optB88-vdW gives an Al(Sn) center in AuInSn (P4₂/mmc) (substitution level 1/8) a mean density of states in a window of roughly ±0.4 eV centred on EF of 0.362 states/eV per atom.
r2SCAN+D3(BJ) predicts that a Ge(S) center (site 3 of 4) in 6R-TaS₂ (substitution level 1/16) has a mean density of states in a window of roughly ±0.4 eV centred on EF of 0.477 states/eV per atom.
vdW-DF-C09 gives Rh2Co5 (R-3m) a mean density of states in a window of roughly ±0.4 eV centred on EF of 1.361 states/eV per atom, a spin polarization P close to the Fermi level of -28.43 % and a highest spin moment of any atom of 1.688 Bohr magnetons.
r²SCAN gives Hf₄In₂BN (P3̄m1) a mean density of states in a window of roughly ±0.4 eV centred on EF of 0.353 states/eV per atom.
HSE gives W substituting for Hf in Hf2S (P-3m1) (1 in 18) a mean density of states in a window of roughly ±0.4 eV centred on EF of 0.341 states/eV per atom.
r²SCAN gives an Al(As) center (site 2 of 3) in Sr₂MgCu₃As₄ (P4̄m2) (substitution level 1/16) a mean density of states in a window of roughly ±0.4 eV centred on EF of 0.178 states/eV per atom.
LDA predicts that Al substituting for Ga in Ca3Mg2Ga (C2/m) (1 in 6) has a mean density of states in a window of roughly ±0.4 eV centred on EF of 0.711 states/eV per atom.
HISS gives HfSnS₂Te₂ (Cm) a mean density of states in a window of roughly ±0.4 eV centred on EF of 0.178 states/eV per atom.
HSE12s gives a Pb(Al) center (11-fold site) in Pt₂Al₃ (P3̄m1) (substitution level 1/27) a mean density of states in a window of roughly ±0.4 eV centred on EF of 0.159 states/eV per atom.
GGA-PBEsol gives TaNb₆Ru₇ (P1̄) a mean density of states in a window of roughly ±0.4 eV centred on EF of 0.570 states/eV per atom.
GGA-PBEsol gives Zr₂CoNi (P2₁/m) a mean density of states in a window of roughly ±0.4 eV centred on EF of 0.808 states/eV per atom.
MS-B86bl predicts that Ca₄Pt₈Al₅GaSi₂ (C2) (dopants close together) has a mean density of states in a window of roughly ±0.4 eV centred on EF of 0.451 states/eV per atom.
r²SCAN gives TaNi₃ (P6₃/mmc) a mean density of states in a window of roughly ±0.4 eV centred on EF of 0.492 states/eV per atom.
r²SCAN gives Au4In2SnSb (I4/mmm) a mean density of states in a window of roughly ±0.4 eV centred on EF of 0.384 states/eV per atom.
r2SCAN+SOC predicts that ZrIr₂Cu (P4/mmm) has a mean density of states in a window of roughly ±0.4 eV centred on EF of 0.691 states/eV per atom.
r²SCAN gives Co₂PdAl₃ (P4/mmm) a mean density of states in a window of roughly ±0.4 eV centred on EF of 0.375 states/eV per atom.
GGA-PBEsol gives Si₇C₃ (Cm) a mean density of states in a window of roughly ±0.4 eV centred on EF of 0.166 states/eV per atom.
r2SCAN+SOC predicts that Pt₇Cu (Fm3̄m) has a mean density of states in a window of roughly ±0.4 eV centred on EF of 1.071 states/eV per atom.
HISS gives an In(Al) center in MoCuAl₄ (I4/mmm) (substitution level 1/16) a mean density of states in a window of roughly ±0.4 eV centred on EF of 0.138 states/eV per atom.
GGA-PBEsol gives Ru₁₁Rh₃ (P3m1) a mean density of states in a window of roughly ±0.4 eV centred on EF of 0.928 states/eV per atom, a Voigt–Reuss–Hill shear modulus of 179.7 GPa, an E_Hill of 457.2 GPa, a single-crystal elastic constant C11 of 586.6 GPa, a single-crystal elastic constant C12 of 205.9 GPa and a single-crystal elastic constant C13 of 194.5 GPa.
HSE predicts that an In(Sn) center in Nb₄SnC₂P (P6̄m2) (substitution level 1/4) has a mean density of states in a window of roughly ±0.4 eV centred on EF of 0.353 states/eV per atom.
GGA-PBEsol gives a neutral Pd vacancy (site 2 of 5) in MoPd12Au3 (P4/mmm) (32-atom cell) a mean density of states in a window of roughly ±0.4 eV centred on EF of 1.105 states/eV per atom.
HSE predicts that a Va(V)⁰ center in VIrRh₂ (P4/mmm) (32-atom host supercell) has a mean density of states in a window of roughly ±0.4 eV centred on EF of 0.514 states/eV per atom.
HSE gives a Pt(Pd) center (next to 12 Pd) in CoPd₃ (P4/mmm) (substitution level 1/24) a mean density of states in a window of roughly ±0.4 eV centred on EF of 0.344 states/eV per atom, a spin polarization P close to the Fermi level of -21.82 %, a net spin magnetisation per cell of 24.69 Bohr magnetons and a highest spin moment of any atom of 2.448 Bohr magnetons.
HSE12s gives a v(Al)⁰ center (site 4 of 6) in CoAl₁₁ (P3̄m1) (48-atom host supercell) a mean density of states in a window of roughly ±0.4 eV centred on EF of 0.336 states/eV per atom, a spin polarization P close to the Fermi level of 1.88 % and a highest spin moment of any atom of 1.880 Bohr magnetons.
r²SCAN gives a Co(Ti)⁰ center (site 2 of 2) in Ti₂Ir₂Co₂GaAl (P4̄m2) (32-atom host supercell) a mean density of states in a window of roughly ±0.4 eV centred on EF of 0.325 states/eV per atom, a spin polarization P close to the Fermi level of 57.65 %, a net spin magnetisation per cell of 10.99 Bohr magnetons and a highest spin moment of any atom of 2.028 Bohr magnetons.
HISS gives a neutral Ge vacancy in Sr3NiAl3Ge2 (P31m) (27-atom cell) a mean density of states in a window of roughly ±0.4 eV centred on EF of 0.315 states/eV per atom.
LDA predicts that a S(Ni)⁰ center in FeCoNi₄S₈ (I4̄m2) (28-atom host supercell) has a mean density of states in a window of roughly ±0.4 eV centred on EF of 0.586 states/eV per atom.
r²SCAN gives TiCu2 (P63/mmc) a mean density of states in a window of roughly ±0.4 eV centred on EF of 0.751 states/eV per atom, a spin polarization P close to the Fermi level of 17.82 % and a highest spin moment of any atom of 1.273 Bohr magnetons.
BLYP predicts that Ni₄Co₃In₃ (P2/m) has a mean density of states in a window of roughly ±0.4 eV centred on EF of 1.244 states/eV per atom, a spin polarization P close to the Fermi level of -61.65 % and a highest spin moment of any atom of 1.835 Bohr magnetons.
r²SCAN predicts that an As(Si) center (8-fold site) in Nb₅Si₄ (P6₃/mcm) (substitution level 1/16) has a mean density of states in a window of roughly ±0.4 eV centred on EF of 0.523 states/eV per atom.
HSE predicts that a v(Ir)⁰ center in TiIrCoAl (P4mm) (32-atom host supercell) has a mean density of states in a window of roughly ±0.4 eV centred on EF of 0.313 states/eV per atom.